GGA-PBEsol gives Al5Cu4Ni in P4/mmm, No. 123 (remark: without LO-TO splitting) a maximum zone-center phonon frequency (no LO-TO splitting) of 370 cm-1.